OFR2 predicts that the Rh-Cu-Al compound Rh2CuAl (space group P2/m) has a cell volume per atom of 13.1 Å^3/atom.
DFT (LDA) predicts that V5OsSi2 (space group P-4m2) (remark: doubtful: it includes the strain energy of another functional's geometry) has an enthalpy of formation of -0.60 eV atom⁻¹.
DFT-PBEsol gives the cadmium mercury zinc telluride CdHg2ZnTe4 (space group I-4) a cell volume per atom of 32.7 Å^3/atom.
PET-OMat-S (machine-learned potential) gives the V-Cr-Mo compound V4CrMo (space group Cmmm) a lowest zone-center optical phonon frequency (negative if imaginary) of 152.6 cm-1.
rSCAN predicts that the lithium iron aluminum oxide Li2FeAlO4 (space group Pmn21) has a calculated Eg of 2.51 eV.
DFT (r2SCAN) predicts that VTaCN (space group R-3m) has a volumetric mass density of 10.73 g/cm^3, an average nearest-neighbor distance ⟨dNN⟩ of 2.115 Å, a lattice parameter a of 3.048 Å, a cell length c of 29.75 Å and an average V-site bond length (6 nearest neighbors) of 2.109 Å.
DFT-PBEsol gives the Ru-Cu-Al compound Ru4CuAl3 (space group P4/mmm) a calculated Eg of 0.00 eV.
PET-MAD-S 1.6 (machine-learned potential) predicts that RhSn2 (space group Fddd) has a lowest zone-center optical phonon frequency (negative if imaginary) of 48.39 cm-1.
DFT (r2SCAN) predicts that the Zr-Co-Sn compound Zr2Co2Sn (space group P4/mbm) (+3% uniaxial strain along [001]) has a strain averaged over the two transverse directions of -1.080 %.
sX-LDA gives the rubidium zinc tin telluride Rb2ZnSnTe4 (space group I-42m) (-0.5% uniaxial strain along [001]) a calculated Eg of 1.26 eV.
PBE+U predicts that the lithium nickel bismuth oxide Li4NiBiO6 (space group C2/c) has a maximum site-projected spin moment of 1.200 Bohr magnetons.
TASK predicts that the tin silicide Sn9Si7 (space group P3m1) (-0.75% biaxial strain in the (0001) plane) has a density of states within about 0.4 eV of the Fermi energy of 0.122 states/eV per atom.